DFT results

r2SCAN+rVV10 predicts that In16O19F5 (P1, triclinic) has a cell volume per atom of 13.8 Å3/atom.